Computed values

At the PET-MAD-S 1.6 (machine-learned potential) level, a Nb_Re center in CsGaO6Re2 (space group P4/mmm) (1/6 substitution) shows an energy of substitution of -4.07 eV.
According to r2SCAN+rVV10, a 2D sheet of HfSe4V (space group P2/m) (2 layers thick) has a mean density of states in a window of roughly ±0.2 eV centred on EF of 0.313 states/eV per atom, an electron spin polarization in an energy window around EF of 68.14 % and a maximum atom-resolved spin moment of 1.458 μ_B.
According to PBE, a (10-10) slab of PbS2Sn (space group R-3m) (d_slab = 5.9 Å) (remark: doubtful: it includes the strain energy of another functional's geometry) has an E_surf of 0.40 J/m².
According to LDA, a (110) slab of AlCoCu (space group I4mm) (d_slab = 10.0 Å) has a work function φ of 4.97 eV.
At the LDA level, cubic potassium fluorosilicate (space group Fm-3m) shows a formation energy per atom of -3.38 eV atom⁻¹. Measurements on it find a formation enthalpy of -3.4041 eV/atom (298 K).
According to AM05, a V_Hf^{0} center in baddeleyite-type hafnia (24-atom simulation cell) has a net spin magnetization integrated over the cell of 4 μ_B and a maximum atom-resolved spin moment of 0.835 μ_B.
According to LDA, AlN2Sc (space group P4/mmm) has a length of lattice vector a of 3.011 Å, a length of lattice vector c of 4.276 Å, a ρ of 4.282 g/cm3, an average nearest-neighbor distance of 2.129 Å and a closest atom–atom distance of 2.129 Å.
According to LDA, a Sr_Cs center in CsF2K (space group P4/mmm) (1/8 substitution) (remark: doubtful: it includes the strain energy of another functional's geometry) has an energy of substitution of -0.34 eV.
At the optB88-vdW level, a (100) slab of Hg4Te5Zn (space group Imm2) (d_slab = 4.5 Å) (remark: doubtful: it includes the strain energy of another functional's geometry) shows an E_surf of 0.26 J/m².
According to MACE-MPA-0 (machine-learned potential), a (010) slab of NiS4Zn (space group P21/c) (d_slab = 8.6 Å) has an E_surf of 0.24 J/m².
According to PBE, a Hf_La center (5-fold site) in BiLa2 (space group I4/mmm) (1/20 substitution) has a mean density of states in a window of roughly ±0.4 eV centred on EF of 1.162 states/eV per atom.
According to r2SCAN, Al5GaN6 (space group P3m1) has a calculated largest Eg near the Fermi energy of 4.020 eV and a calculated HOMO-LUMO gap of 4.020 eV.
According to r2SCANh, zinc(II) selenide has a calculated bandgap energy of 2.60 eV. Measurements on it find a band gap of 2.7 eV (p-type).
According to r2SCAN, HfZrTi2W8 (space group P3m1) has a mean density of states in a window of roughly ±0.4 eV centred on EF of 0.507 states/eV per atom.
At the PBEsol level, a Ga_Al^{0} center in Al4As5Ga (space group I-4) (vs. pure elements, 30 atoms/cell) shows a ΔEf of 0.25 eV.
At the PBE level, GeHfN8Si4 (space group Pm) shows an electron effective mass of 0.51 m₀.
At the PBE+D3(BJ) level, a Si_Al center (site 3 of 3) in Al3As5GaIn (space group R3m) (1/12 substitution) (remark: doubtful: it includes the strain energy of another functional's geometry) shows an energy of substitution of 1.66 eV.
At the PBE level, GeSi4Sn3 (space group Pm) shows a mixing energy relative to SiGe and SiSn in the Pm structure of -9.951 meV atom⁻¹.
According to PBE, a (100) slab of As2LaRu2 (space group I4/mmm) (d_slab = 8.4 Å) (remark: doubtful: it includes the strain energy of another functional's geometry) has an E_surf of 1.27 J/m².
At the LDA level, a Si_Ga center in GaH2LiNa (space group I4mm) (1/5 substitution) shows a mean density of states in a window of roughly ±0.4 eV centred on EF of 0.094 states/eV per atom.
At the LDA level, CdMg4O5 (space group Immm) shows a length of lattice vector a of 3.006 Å, a lattice parameter b of 4.311 Å, a length of lattice vector c of 15.22 Å, a ρ of 4.877 g/cm3, an average nearest-neighbor distance of 2.079 Å and a closest atom–atom distance of 2.036 Å.
At the PBEsol level, a (11-20) slab of Al2As2GaP (space group P3m1) (d_slab = 5.9 Å) shows an E_surf of 0.87 J/m².
At the GFN1-xTB (tight binding) level, MoTaW12 (space group P-1) shows a polycrystalline shear modulus in the Voigt-Reuss-Hill approximation of 144.8 GPa, a Hill-averaged Young's modulus of 372.9 GPa, a highest Gamma-point phonon wavenumber of the calculated cell of 242.5 cm-1, a mixing energy relative to W6Mo and W6Ta in the C2/m structure of -140.0 meV atom⁻¹, a VRH Poisson's ratio of 0.287 and a longitudinal wave speed cL in a polycrystal of 5.263 km s⁻¹.
At the PBEsol level, the (010) surface of Cd2Zn2Se3Te (space group Cm) (6.3 Å film) shows a conduction band minimum below the vacuum level of 3.82 eV.